Computed values

Calculations on the 197Au Mössbauer spectrum of CaAuIn4 (Pmma) with r2SCAN yield an Au quadrupole splitting of 2.41 mm/s, a principal EFG component V<sub>zz</sub> at the Au site of 21.1 ×10²¹ V/m² and an electric field gradient asymmetry η at the gold nucleus of 0.69.
With r2SCAN, we obtain for the 193Ir nuclear gamma resonance (NGR) spectrum of MgIr<sub>4</sub>Ga<sub>3</sub> (P4/mmm) an Ir quadrupole splitting of -0.20 mm/s, a principal EFG component V<sub>zz</sub> at the Ir site of -1.28 ×10²¹ V/m² and an electric field gradient asymmetry η at the iridium nucleus of 0.06.